[optB88-vdW//r2SCAN+rVV10] clean tungsten (110) surface, triethylaluminium adsorbed on a full inhibitor layer of butanethiol (bound by BuSH → C4H9S* + ½ H2; 6.1 per nm²), less one molecule per cell,, simulation cell cross-section 1.48 nm² (remark: not checked against measurements; its electronic state is in doubt; the reference layer relaxed to a lower form): adsorption energy for molecular (undissociated) adsorption, negative if favourable = -0.74 eV
[optB88-vdW//r2SCAN+rVV10] bare Cu(111), tricarbonyl(trimethylenemethane)ruthenium adsorbed on a full inhibitor layer of butyl(dimethylamino)dimethylsilane (bound by SiMe2(nBu)(NMe2) → SiC8H20N* + ½ H2; 1.3 per nm²), 1.48 nm² cell (remark: not checked against measurements): adsorption energy for molecular (undissociated) adsorption, negative if favourable = -0.84 eV
[rev-vdW-DF2//r2SCAN+rVV10] clean (100) surface of TiN, tris(cyclopentadienyl)lanthanum adsorbed on a full inhibitor layer of aniline (bound by aniline → C6H6N* + ½ H2; 4.5 per nm²), simulation cell cross-section 1.78 nm² (remark: not checked against measurements; its electronic state is in doubt): adsorption energy for molecular (undissociated) adsorption, negative if favourable = -0.70 eV
[optB88-vdW//r2SCAN+rVV10] clean iridium (111) surface, MoCl5 adsorbed on a full inhibitor layer of aniline (bound by aniline → aniline*; 1.3 per nm²), less one molecule per cell,, simulation cell cross-section 1.59 nm² (remark: not checked against measurements): adsorption energy for molecular (undissociated) adsorption, negative if favourable = -3.61 eV
[ωB97M-V//r2SCAN+rVV10] NH2/H-terminated Si(100)-(2×1) (one of each per dimer, all NH2 on the same side of the dimer row), methoxo(methyl)bis(methylcyclopentadienyl)hafnium adsorbed, simulation cell cross-section 1.18 nm² (remark: not checked against measurements; crowded by its periodic images): adsorption energy for molecular (undissociated) adsorption, negative if favourable = -0.93 eV
[HSE06-D3(BJ)//r2SCAN+rVV10] OH-terminated amorphous Al2O3 (7.2 OH nm⁻²), bis(acetylacetonato)dioxomolybdenum adsorbed on a full inhibitor layer of acetylacetone (enol) (bound by Hacac + OH* → C5H7O2* + H2O; 3.6 per nm²), less one molecule per cell,, simulation cell cross-section 1.11 nm² (remark: not checked against measurements; crowded by its periodic images; one patch of a glass that a learned potential made; the slab has a lower form): adsorption energy for molecular (undissociated) adsorption, negative if favourable = -1.11 eV
[rev-vdW-DF2//r2SCAN+rVV10] bare Ru(0001), tetrakis(dimethylamido)hafnium adsorbed on a full inhibitor layer of (dimethylamino)dimethyl(octyl)silane (bound by SiMe2(nOct)(NMe2) → SiC12H28N* + ½ H2; 1.9 per nm²), less one molecule per cell,, 1.57 nm² cell (remark: not checked against measurements; a better pose may have been missed; the reference layer relaxed to a lower form): adsorption energy for molecular (undissociated) adsorption, negative if favourable = -1.04 eV
[optB88-vdW//r2SCAN+rVV10] hydroxylated m-HfO2(-111) (2.3 terminal OH/nm², 2.3 bridging OH/nm²), bis(ethylcyclopentadienyl)ruthenium adsorbed on a full inhibitor layer of (dimethylamino)trimethylsilane (bound by SiMe3(NMe2) + H* → SiC3H9* + C2H7N; 3.1 per nm²), less one molecule per cell,, simulation cell cross-section 1.31 nm² (remark: not checked against measurements; the reference layer relaxed to a lower form): adsorption energy for molecular (undissociated) adsorption, negative if favourable = -0.83 eV
[rev-vdW-DF2//r2SCAN+rVV10] OH-terminated amorphous SiO2 (4.1 OH nm⁻²), dicarbonyl(cyclopentadienyl)cobalt adsorbed on a full inhibitor layer of bis(dimethylamino)dimethylsilane (bound by SiMe2(NMe2)2 + H* → SiC4H12N* + C2H7N; 2.1 per nm²), less one molecule per cell,, simulation cell cross-section 1.45 nm² (remark: not checked against measurements; one patch of a glass that a learned potential made; the reference layer relaxed to a lower form; the slab has a lower form): adsorption energy for molecular (undissociated) adsorption, negative if favourable = -0.59 eV
[r2SCAN+rVV10] clean cobalt (0001) surface, HfCl4 adsorbed on a full inhibitor layer of trimethoxy(propyl)silane (bound by Si(nPr)(OMe)3 → SiC6H15O3* + ½ H2; 1.4 per nm²), simulation cell cross-section 1.47 nm² (remark: not checked against measurements; the inhibitors move aside, over an unknown barrier): adsorption energy for molecular (undissociated) adsorption, negative if favourable = -2.34 eV
[rev-vdW-DF2//r2SCAN+rVV10] AlN(0001), with NH2 on three in four of the top Al atoms and NH3 on the rest, carrying the product of Mo(PhEt)2 → Mo(PhEt)* + PhEt, H2 adsorbed, simulation cell cross-section 1.00 nm² (remark: not checked against measurements; its electronic state is in doubt; the polar slab has an unscreened field; the precursor's own reaction is doubtful): adsorption energy for molecular (undissociated) adsorption, negative if favourable = -0.08 eV
[rev-vdW-DF2//r2SCAN+rVV10] bare Mo(110), (tert-butylimido)tris(dimethylamido)tantalum adsorbed on a full inhibitor layer of aniline (bound by aniline → C6H6N* + ½ H2; 2.6 per nm²), 1.54 nm² cell (remark: not checked against measurements): adsorption energy for molecular (undissociated) adsorption, negative if favourable = -0.81 eV
[rev-vdW-DF2//r2SCAN+rVV10] amorphous MoO3 with 4.1 OH per nm² (a model of molybdenum's native oxide), tricarbonyl(trimethylenemethane)ruthenium adsorbed on a full inhibitor layer of pyridine (bound by pyridine → C5H4N* + H*; 2.0 per nm²), less one molecule per cell,, 1.46 nm² cell (remark: not checked against measurements; one patch of a glass that a learned potential made): adsorption energy for molecular (undissociated) adsorption, negative if favourable = -0.66 eV
[rev-vdW-DF2//r2SCAN+rVV10] bare W-terminated WC(0001), tetrakis(ethylmethylamido)hafnium adsorbed, simulation cell cross-section 0.88 nm² (remark: not checked against measurements; a lower, reacted state exists; crowded by its periodic images): adsorption energy for molecular (undissociated) adsorption, negative if favourable = -3.56 eV
[r2SCAN+rVV10] clean platinum (111) surface, tricarbonyl(trimethylenemethane)ruthenium adsorbed on a full inhibitor layer of 3-hexyne (bound by hexyne → C6H9* + ½ H2; 3.0 per nm²), simulation cell cross-section 1.67 nm² (remark: not checked against measurements): adsorption energy for molecular (undissociated) adsorption, negative if favourable = -0.65 eV
[HSE06-D3(BJ)//r2SCAN+rVV10] wurtzite CoO(0001) with 5.7 bridging OH per nm² (a model of cobalt's native oxide), bis(ethylcyclopentadienyl)ruthenium adsorbed on a full inhibitor layer of (dimethylamino)trimethylsilane (bound by SiMe3(NMe2) + H* → SiC3H9* + C2H7N; 2.8 per nm²), 1.40 nm² cell (remark: not checked against measurements): adsorption energy for molecular (undissociated) adsorption, negative if favourable = -0.65 eV
[HSE06-D3(BJ)//r2SCAN+rVV10] amorphous Si3N4 with 4.3 NH2 and 4.3 NH per nm², bis(cyclopentadienyl)nickel adsorbed, 1.16 nm² cell (remark: not checked against measurements; one patch of a glass that a learned potential made; the slab has a lower form): adsorption energy for molecular (undissociated) adsorption, negative if favourable = -0.77 eV
[optB88-vdW//r2SCAN+rVV10] (0001) facet of wurtzite-type ZnO bearing 5.6 bridging hydroxyl (OH) groups per square nanometer, MoF6 adsorbed, simulation cell cross-section 1.08 nm² (remark: not checked against measurements; includes a rearrangement of the surface; the polar slab has an unscreened field): adsorption energy for molecular (undissociated) adsorption, negative if favourable = -3.00 eV
[optB88-vdW//r2SCAN+rVV10] clean CoSi2(111) terminated by a Si-Co-Si trilayer, MoCl5 adsorbed on a full inhibitor layer of aniline (bound by aniline → C6H6N* + H*; 3.6 per nm²), simulation cell cross-section 1.10 nm² (remark: not checked against measurements; the adsorbed precursor is ionized, so this holds only at about one per cell): adsorption energy for molecular (undissociated) adsorption, negative if favourable = -1.24 eV
[rev-vdW-DF2//r2SCAN+rVV10] H/4H-SiC(0001) (one H on every first-layer Si), tetrakis(tert-butoxo)hafnium adsorbed, simulation cell cross-section 1.56 nm² (remark: not checked against measurements; on the hexagonally stacked one of this polytype's two terraces): adsorption energy for molecular (undissociated) adsorption, negative if favourable = -0.66 eV